When Ga2ScAlO6 (R3) is calculated with rSCAN (remark: doubtful: it includes the strain energy of another functional's geometry), the mixing energy relative to GaAlO3 and GaScO3 in the R3c structure is 15.34 meV atom⁻¹.